{"formula": "monoclinic hafnium oxide", "case": "(S_O–O_i) defect complex", "xc": "HSE06", "remark": "shallow levels aren't counted", "lowest stable charge [e]": -2}
{"formula": "BaSiN2", "sg": "Cmce", "case": "neutral V_N, Wyckoff position 8f (0, 0.1, 0.42), in the N-rich limit", "xc": "r2SCAN", "unrelaxed formation energy [eV]": 4.79, "change of net moment [μB]": 1}
{"formula": "ordered Hf0.5Ti0.5O2(-111) surface", "sg": "P-1", "case": "top layer O, then O and O", "xc": "r2SCAN", "filled surface states above valence top [eV]": 0.23, "tensile surface stress averaged over directions [N/m]": 2.7}
{"formula": "Cs3NpO2Cl4(001) surface", "sg": "C2/c", "case": "top layer a half-occupied layer of Cs, then CsOCl, from the bulk band edges", "xc": "r2SCAN+rVV10", "ionization energy [eV]": 3.93}